Calculated properties

HSE06 predicts that the point defect Ti_Sb (site 1 of 2) in rhombohedral GeSb2Te4 (R3m) (sublattice concentration 1/8) has a calculated largest energy gap near the Fermi level of 0.281 eV, a calculated energy gap between occupied and unoccupied states of 0.281 eV, a total spin moment per cell of 1 μ_B and a largest local spin magnetic moment μ_spin of 0.983 μ_B. LDA predicts that S substituting for O (3-fold site) in AgAlO2 (Pna21) (1 in 16) has a calculated largest energy gap near the Fermi level of 0.384 eV and a calculated energy gap between occupied and unoccupied states of 0.384 eV. Measurements on undoped AgAlO2 (orthorhombic β, Pna21) find a band gap of 2.95 eV.